According to HSE06 hybrid DFT, rhombohedral NdFe3(BO3)4 (R32, No. 155) has an electronic permittivity of 3.87, a refractive index of 1.97, a birefringence of 0.085, a reflectance below the gap of 0.106 and an electronic polarisability of 23.8 Å³ per formula unit.
At the HSE06 hybrid DFT level, CoMoTeO6 (P21212) shows an electronic permittivity of 4.43, a refractive index of 2.11, a birefringence of 0.247, a reflectance below the gap of 0.127 and an electronic polarisability of 14.7 Å³ per formula unit.
According to r2SCAN and r2SCAN+rVV10, CdS (P63mc) has an electronic permittivity of 5.46, an ionic permittivity of 3.38, a refractive index of 2.34, a birefringence of 0.003, a reflectance below the gap of 0.160 and an electronic polarisability of 7.14 Å³ per formula unit. In experiments on CdS (greenockite), the refractive index is 2.43 (at 671 nm, lithium light). In experiments on CdS (hexagonal, P63mc), the size of the birefringence is 0.023 (at 589 nm). In experiments on CdS (wurtzite, P63mc), the electronic permittivity is 5.2 (298 K).
According to HSE06 hybrid DFT, wurtzite-derived orthorhombic ZnSnN2 (Pna21, No. 33) has an electronic permittivity of 6.25, a refractive index of 2.50, a birefringence of 0.053, a reflectance below the gap of 0.184 and an electronic polarisability of 8.19 Å³ per formula unit.
According to r2SCAN meta-GGA, La2SiO4Te (Pbcm) has an electronic permittivity of 5.53, an ionic permittivity of 15.9, a refractive index of 2.35, a birefringence of 0.029, a reflectance below the gap of 0.163 and an electronic polarisability of 19.4 Å³ per formula unit.
According to r2SCAN meta-GGA, trigonal Mg4Sb2O9 (P-3c1, No. 165) has an electronic permittivity of 3.38, an ionic permittivity of 5.86, a refractive index of 1.84, a birefringence of 0.006, a reflectance below the gap of 0.087 and an electronic polarisability of 17.1 Å³ per formula unit.
According to HSE06 hybrid DFT, rhombohedral Ni2InSbO6 (R3, No. 146) has an electronic permittivity of 4.26, a refractive index of 2.06, a birefringence of 0.023, a reflectance below the gap of 0.121 and an electronic polarisability of 13.8 Å³ per formula unit.
At the r2SCAN+U and HSE06 level, 2H-BaMnO3 (P63/mmc, No. 194) shows an electronic permittivity of 4.54, a refractive index of 2.13, a birefringence of 0.494, a reflectance below the gap of 0.131, an electronic polarisability of 8.85 Å³ per formula unit and a highest polar longitudinal frequency of 690 cm-1.